Formula; Symmetry; Functional; Result
orthorhombic LaCoAl₂; No. 63; DFT-PBE; "lattice constant a 4.121 Å; lattice constant b 16.28 Å; lattice constant c 9.416 Å"
trigonal InSb₄Te₇; No. 164; HSEsol; density of states within about 0.4 eV of the Fermi level 0.206 states/eV per atom